Simulation summary

TASK gives carbon interstitial near the interface of nitrided SiO2 on polar 4H-SiC surfaces (1.8 Å into the amorphous SiO2 from interface 1, the Si face, (0001), of 4H-SiC against nitrided SiO2, bonded to 1 C + 1 H at charge +2, bonded to 1 C + 2 Si at charge -2) (remark: one site in one model; a metastable level in HSE06; the defect moves or rebonds away from this site; the same calculation in HSE06 missed its lab check) a transition level above valence band of 4H-SiC (+1/0) of 0.14 eV.